Simulation summary

RPBE + defect scattering theory gives an aluminum vacancy defect in Al2Y (No. 227) (remark: not checked against measurements) a dρ_0/dc (c → 0) of 27.4 μΩ cm per at.%.

PBEsol + defect scattering theory predicts that substitutional cadmium in iridium (No. 225) has a dρ_0/dc (c → 0) of 3.94 μΩ cm per at.%.

RPBE + defect scattering theory predicts that a zinc-on-aluminum substitution in nickel monoaluminide (No. 221) (remark: not checked against measurements) has a dρ_0/dc (c → 0) of 0.401 μΩ cm per at.%.

PBEsol + defect scattering theory gives Mo on Ta's site in Ta (Im-3m) (remark: spin-orbit coupling would change it) a dρ_0/dc (c → 0) of 0.793 μΩ cm per at.%.